Relaxed structures from a DFT study of an α-In2Se3-type monolayer of In2Se3; at -2% biaxial strain

They can include metastable forms, forms that only their symmetry keeps from distorting, and reference structures, such as a clean host or a free molecule. Many lattices were held, and may come from another functional.

A free-standing sheet (2 In and 3 Se atoms), relaxed in r2SCAN+rVV10:
5
Lattice="3.4212 -1.9752 0 3.4212 1.9752 0 0 0 21" pbc="T T F"
Se 5.544 -0.045 7.256
In 0.974 -0.082 8.588
Se 2.884 0.179 10.5
In 5.576 -0.013 12.412
Se 0.986 -0.039 13.744

A free-standing sheet (2 In and 3 Se atoms), relaxed in r2SCAN:
5
Lattice="3.4398 -1.9859 0 3.4398 1.9859 0 0 0 21" pbc="T T F"
Se 5.586 -0.04 7.253
In 0.989 -0.082 8.575
Se 2.874 0.194 10.5
In 5.611 -0.021 12.425
Se 0.993 -0.052 13.747

A free-standing sheet (2 In and 3 Se atoms), relaxed in PBEsol:
5
Lattice="3.4149 -1.9716 0 3.4149 1.9716 0 0 0 21" pbc="T T F"
Se 5.529 -0.049 7.268
In 0.967 -0.084 8.606
Se 2.89 0.172 10.5
In 5.565 -0.006 12.394
Se 0.986 -0.032 13.732

A free-standing sheet (2 In and 3 Se atoms), relaxed in LDA:
5
Lattice="3.3815 -1.9523 0 3.3815 1.9523 0 0 0 21" pbc="T T F"
Se 5.47 -0.048 7.292
In 0.953 -0.08 8.626
Se 2.878 0.161 10.5
In 5.505 -0.005 12.374
Se 0.974 -0.028 13.708

A free-standing sheet (2 In and 3 Se atoms), relaxed in LDA while held at one point of the path of reversal:
5
Lattice="3.3815 -1.9523 0 3.3815 1.9523 0 0 0 21" pbc="T T F"
Se 5.469 -0.052 7.297
In 0.952 -0.085 8.631
Se 2.88 0.166 10.505
In 5.505 -0.003 12.379
Se 0.974 -0.026 13.712
